Simulation summary

Compound & Space group & System & Method & Result \\
\hline
PdSe & #194 & - & rVV10 & DOS near E_F (about ±0.2 eV) 0.523 states/eV per atom; Fermi-surface average of v_F 4.348 10⁵ m/s \\
ScCrW4 & Cm & at 1.5 GPa & HSE06 & DOS near E_F (about ±0.2 eV) 0.541 states/eV per atom \\